Simulation summary

[r2SCAN] WTa5 (C2/m): volume per atom = 18 Å^3/atom
[r2SCAN+rVV10] U2AgNa3Te6 (C2/m): volume per atom = 31 Å^3/atom